According to LDA, O2Rb5RhSe (space group P4/mmm) has a largest spin moment on one atom of 1.283 μB.